1. Pb3Se2Te (space group P21/m), (010) slab, thickness t = 8.8 Å: DFT (PBEsol) mean distance to the nearest neighbour 2.887 Å, distance between the film's outermost nuclei 6.980 Å, shortest distance between two atoms 2.847 Å